r2SCAN+rVV10 run on K2BaTe2 (P-3m1) finished: magnetic moment per atom = 0.00 μ_B/atom
DFT-PBE run on tetragonal Au2Ga2Th (No. 139) finished: volumetric mass density = 12.15 g/cc, energy relative to competing phases = 49 meV/atom, cohesion energy = 4.08 eV atom⁻¹, DOS at the Fermi level = 0.50 per eV per atom
DFT-r2SCAN run on tetragonal AcAlPdSi2 (No. 107) finished: E_form = -0.67 eV atom⁻¹
PBE hop and exchange barriers with kinetic Monte Carlo run on Rh on Rh(100), at 530 K and 0.05 ML/s finished: proportion of atoms substituted into the seed layer by exchange = 0.0 %
DFT-r2SCAN run on C15 CaIr2 (No. 227) finished: volume = 17.8 Å³ per atom
r2SCAN+rVV10 run on tetragonal BCs3N2 (No. 139) finished: magnetic moment per atom = 0.00 μ_B/atom
DFT-r2SCAN run on Sc2NiGa8 (P4/mmm) finished: volumetric mass density = 6.56 g/cc, energy relative to competing phases = -4 meV/atom, cohesion energy = 3.71 eV atom⁻¹, DOS at the Fermi level = 0.29 per eV per atom
DFT-r2SCAN run on tetragonal Al2S4Sr (No. 87) finished: volume = 24.7 Å³ per atom
r2SCAN+rVV10 run on Hg3PCl3 (R-3m) finished: magnetic moment per atom = 0.00 μ_B/atom
DFT-PBEsol run on Ga2In2AsSb3/InAs heterostructure with a cation-first interface and +0% strain in InAs finished: magnitude of the barrier strain = 1.90 %
DFT-r2SCAN run on cubic Ga2Ir (No. 225), (111) surface finished: E_surf = 1.02 J/m^2
DFT-r2SCAN run on trigonal EuS2Si2 (No. 164) finished: maximum local moment m_max = 6.74 Bohr magnetons, volume magnetization μ0M = 0.68 T, absolute DOS spin polarization at EF = 77 %, FM stabilisation energy against the most favourable competing order = 4.2 meV per magnetic atom
DFT-r2SCAN run on tetragonal Gd3InPt2Y2 (No. 121) finished: calculated energy gap = 0.00 eV
DFT-r2SCAN run on tetragonal AcGa2Pd2 (No. 139) finished: calculated energy gap = 0.00 eV
DFT-r2SCAN run on orthorhombic BaSn (No. 63) finished: magnetic moment per atom = 0.00 μ_B/atom
VASP (PBEsol) run on 10^18.85 cm⁻³ Be-doped GaP from growth at 480 °C and anion share 0.45 finished: log10 hole carrier concentration (cm-3) = 18.85, log10 of the number of compensating elementary charges per cm³ = 12.72, log10 dopant solubility [cm^-3] = 19.48, dopant chemical potential relative to saturation = -0.193 eV